DFT results

formula  space group  case  theory  result
InB4N5  I-4m2  -  HSE  calculated minimum vertical band gap 2.965 eV
TlMgGaCl6  P312  -  HSE  calculated minimum vertical band gap 4.613 eV; harmonic mean of the directional hole effective masses 0.713 m0; modulus of rigidity (Hill average) 8.70 GPa; Young's modulus (Voigt–Reuss–Hill average) 22.84 GPa; elastic stiffness constant C11 44.41 GPa; elastic stiffness constant C12 19.34 GPa
YScF6  Fm-3m  -  DD-r2SCANH  calculated minimum vertical band gap 13.36 eV
BiSb3S6  Cm  pressure: 1.5 GPa  HISS  calculated minimum vertical band gap 1.049 eV